DFT results

Within HSE06, SnAuLa [P63mc] is found to have a volume per atom of 26 A^3/atom.

Within PBEsol, MnCsSe2 [I-4m2] is found to have a magnetic moment per atom of 1.0 Bohr magnetons per atom.